{"compound": "α-cristobalite SiO2(101) surface with 4.9 single silanol groups per nm²", "system": "band of the bend of OH bonded to Si (the higher in wavenumber of 2 such; one mode per cell) at the reacting site after the step Ru(chd)(CO)3 → Ru(chd)(CO)2* + CO (chd = 1,3-cyclohexadiene), slab model with a cell area of 1.6 nm²", "method": "r²SCAN+rVV10", "remark": "not checked against measurements; the product may have lower forms", "IR intensity per cell from the dynamic dipole normal to the surface [km/mol]": 0.0}